Calculated properties

| Formula | Symmetry | Functional | Atomic volume [Å³ per atom] |
|---|---|---|---|
| ScTi2PtN | I4/mcm | DFT-PBEsol | 14 |